BaAg3As2 [C2/m]
functional: r2SCAN
remark: metallic, and in good metals electrons carry most of the heat
bulk over shear modulus: 2.54
longitudinal sound speed: 3.59 km/s
transverse sound speed: 1.82 km/s
mean sound speed: 2.04 km/s
Debye temperature: 215 K
minimum lattice thermal conductivity: 0.50 W/(m K)

Hf3Zr3FeTe2 [P-62m]
functional: r2SCAN
remark: metallic, and in good metals electrons carry most of the heat
bulk over shear modulus: 1.89
longitudinal sound speed: 4.58 km/s
transverse sound speed: 2.55 km/s
mean sound speed: 2.84 km/s
Debye temperature: 307 K
minimum lattice thermal conductivity: 0.71 W/(m K)

Y3Ga3AlGe2 [P-62m]
functional: r2SCAN
remark: metallic, and in good metals electrons carry most of the heat
bulk over shear modulus: 3.29
longitudinal sound speed: 4.27 km/s
transverse sound speed: 1.99 km/s
mean sound speed: 2.24 km/s
Debye temperature: 244 K
minimum lattice thermal conductivity: 0.62 W/(m K)

V3NiAl2C [Fd-3m]
functional: r2SCAN
remark: metallic, and in good metals electrons carry most of the heat
bulk over shear modulus: 1.37
longitudinal sound speed: 8.44 km/s
transverse sound speed: 5.13 km/s
mean sound speed: 5.67 km/s
Debye temperature: 740 K
minimum lattice thermal conductivity: 2.0 W/(m K)

Ba4CaMg5 [P4/mmm]
functional: r2SCAN
remark: metallic, and in good metals electrons carry most of the heat
bulk over shear modulus: 1.51
longitudinal sound speed: 3.37 km/s
transverse sound speed: 2.00 km/s
mean sound speed: 2.21 km/s
Debye temperature: 193 K
minimum lattice thermal conductivity: 0.35 W/(m K)

SrLa5In4 [P4/mmm]
functional: r2SCAN
remark: metallic, and in good metals electrons carry most of the heat
bulk over shear modulus: 2.11
longitudinal sound speed: 3.12 km/s
transverse sound speed: 1.68 km/s
mean sound speed: 1.88 km/s
Debye temperature: 171 K
minimum lattice thermal conductivity: 0.34 W/(m K)

y-Y2Si2O7
functional: r2SCAN
bulk over shear modulus: 1.96
longitudinal sound speed: 7.27 km/s
transverse sound speed: 4.01 km/s
mean sound speed: 4.47 km/s
Debye temperature: 565 K
minimum lattice thermal conductivity: 1.5 W/(m K)

YMgZn11 [C2/m]
functional: r2SCAN
remark: metallic, and in good metals electrons carry most of the heat
bulk over shear modulus: 1.52
longitudinal sound speed: 4.85 km/s
transverse sound speed: 2.87 km/s
mean sound speed: 3.18 km/s
Debye temperature: 378 K
minimum lattice thermal conductivity: 0.94 W/(m K)

VAu3 [P4/nmm]
functional: r2SCAN
remark: metallic, and in good metals electrons carry most of the heat
bulk over shear modulus: 4.05
longitudinal sound speed: 3.36 km/s
transverse sound speed: 1.45 km/s
mean sound speed: 1.64 km/s
Debye temperature: 190 K
minimum lattice thermal conductivity: 0.53 W/(m K)

CuInHfS3 [P2_1/m]
functional: r2SCAN
bulk over shear modulus: 2.36
longitudinal sound speed: 3.33 km/s
transverse sound speed: 1.73 km/s
mean sound speed: 1.94 km/s
Debye temperature: 207 K
minimum lattice thermal conductivity: 0.48 W/(m K)

Mg5Sb [Cmmm]
functional: r2SCAN
remark: metallic, and in good metals electrons carry most of the heat
bulk over shear modulus: 2.34
longitudinal sound speed: 4.82 km/s
transverse sound speed: 2.52 km/s
mean sound speed: 2.82 km/s
Debye temperature: 297 K
minimum lattice thermal conductivity: 0.69 W/(m K)

Ca3SbO6 [R-3]
functional: r2SCAN
remark: metallic, and in good metals electrons carry most of the heat
bulk over shear modulus: 2.74
longitudinal sound speed: 6.37 km/s
transverse sound speed: 3.15 km/s
mean sound speed: 3.54 km/s
Debye temperature: 433 K
minimum lattice thermal conductivity: 1.2 W/(m K)